| Compound | Space group | Theory | Average volume per atom [Å^3/atom] |
|---|---|---|---|
| Cs4Ca2Cl4IBr3 | Amm2 | MACE-MPA-0 (machine-learned potential) | 40.1 |
| InSbNb2O8 | C2 | MACE-MPA-0 (machine-learned potential) | 12.7 |
| orthorhombic Zr3AlN | Cmcm | GGA-PBEsol | 17.1 |
| V2Ru | P-3m1 | r²SCAN | 13.2 |